DFT results

Q: What does r²SCAN give for O replacing C in 4H-carborundum (P6₃mc, no. 186) (4H polytype, charge +2, C3v symmetry, atom: the defect's O, with 4 Si as neighbours)?
A: The Einstein frequency along the stiffest axis (all other atoms fixed) is 383 cm-1, the single-atom vibrational frequency along the axis of intermediate stiffness with all other atoms frozen is 380 cm-1 and the ν̃_E (softest axis, all other atoms fixed) is 377 cm-1.

Q: What does r²SCAN give for a defect pair of a substitutional N atom and a substitutional Bi atom in c-elemental silicon (charge 0, C3v symmetry, atom: the defect's N, with 3 Si as neighbours)?
A: The Einstein frequency along the stiffest axis (all other atoms fixed) is 603 cm-1, the single-atom vibrational frequency along the axis of intermediate stiffness with all other atoms frozen is 594 cm-1 and the ν̃_E (softest axis, all other atoms fixed) is 333 cm-1.